Simulation summary

When antimony replacing arsenic (Sb_As) in ordered ScP₀.₅As₀.₅ (#123) (site fraction 1/8) is calculated with DFT (PBEsol), the density of states within about 0.4 eV of the Fermi level is 0.154 states/eV per atom.
We ran HSE06 hybrid DFT on the neutral carbon vacancy (Vac_C) (next to 6 Hf) in Hf₂Nb₂VC₅ (#166) (periodic cell with 40 atoms) and found that its density of states within about 0.4 eV of the Fermi level is 0.280 states/eV per atom.